Relaxed structures from a DFT study of gaseous Pt(CO)3(NMe3); name: tricarbonyl(trimethylamine)platinum

They can include metastable forms and fragments. An ion may have rearranged or come apart. Learned potentials proposed many of the starting structures.

The neutral form of Pt(CO)3(NMe3) (6 C, 9 H, 1 N, 3 O and 1 Pt atoms, singlet), relaxed in ωB97X-D3(BJ):
20
pbc="F F F"
Pt -0.3 1.313 -1.195
C -1.578 0.464 -2.379
O -2.332 0.023 -3.115
C -0.988 2.71 -0.041
O -1.4 3.572 0.586
C 1.49 1.562 -1.898
O 2.52 1.75 -2.355
C 0.96 0.025 1.532
N 0.114 -0.505 0.461
C -1.173 -0.948 1.001
C 0.788 -1.612 -0.22
H 0.454 0.87 2.019
H 1.18 -0.748 2.296
H 1.907 0.388 1.11
H -1.808 -1.321 0.185
H -1.043 -1.755 1.75
H -1.686 -0.1 1.477
H 0.16 -1.977 -1.044
H 1.741 -1.262 -0.642
H 0.993 -2.452 0.475

The cation of Pt(CO)3(NMe3) (6 C, 9 H, 1 N, 3 O and 1 Pt atoms, charge +1, doublet), relaxed in ωB97X-D3(BJ):
20
pbc="F F F"
Pt -0.412 0.983 -1.133
C -1.419 1.542 -2.725
O -1.925 1.994 -3.628
C -1.513 2.066 0.144
O -2.25 2.651 0.768
C 1.302 0.693 -2.127
O 2.177 0.495 -2.812
C 1.073 0.22 1.469
N 0.179 -0.437 0.487
C -1.049 -0.914 1.171
C 0.871 -1.613 -0.095
H 0.559 1.076 1.927
H 1.358 -0.494 2.26
H 1.979 0.58 0.963
H -1.73 -1.367 0.438
H -0.787 -1.665 1.934
H -1.554 -0.076 1.67
H 0.237 -2.075 -0.864
H 1.826 -1.306 -0.54
H 1.08 -2.355 0.693

The anion of Pt(CO)3(NMe3) (6 C, 9 H, 1 N, 3 O and 1 Pt atoms, charge -1, doublet), relaxed in ωB97X-D3(BJ):
20
pbc="F F F"
Pt 1.59 -2.571 0.362
C 2.491 -0.931 0.716
O 3.005 0.093 0.923
C 0.701 -3.496 1.773
O 0.144 -4.047 2.633
C 1.538 -3.266 -1.414
O 1.491 -3.677 -2.501
C -0.932 0.66 0.992
N -1.24 1.142 -0.348
C -1.555 2.555 -0.34
C -0.153 0.846 -1.27
H -0.682 -0.411 0.958
H -1.805 0.805 1.65
H -0.062 1.189 1.441
H -1.83 2.887 -1.355
H -0.702 3.184 0.006
H -2.411 2.749 0.327
H 0.075 -0.23 -1.249
H 0.783 1.388 -1.009
H -0.446 1.13 -2.295
